DFT results

- pristine MgO(100), F atom (bonded to 3 Mg of the surface) of reacted XeF2 (split into Xe (with no bond to the surface) and 2 × F (on Mg)), at a coverage of 0.71/nm²: r²SCAN+rVV10 (remark: other products may be lower) shortest F–Mg bond length to the surface 2.01 Å, d_max(F–Mg) to the surface 2.29 Å, height z (z = 0 at the top heavy atom of the adsorbate-free surface) 0.6 Å